Calculated properties

| Compound | Symmetry | Functional | Result |
|---|---|---|---|
| orthorhombic PtS5Y7 | Cmcm | r²SCAN | volume 22.5 Å³/atom |
| orthorhombic Nb6RhTa | Amm2 | r²SCAN | unscreened plasma energy of free electrons 6.40 eV; least unscreened plasma energy over polarisations 6.25 eV; plasmonic quality −ε1/ε2 at 633 nm 0.31; sunlight absorbed by an opaque piece 31 %; daylight through a 10 nm film 16 %; mean interband ε2 from 800 to 2500 nm 51 |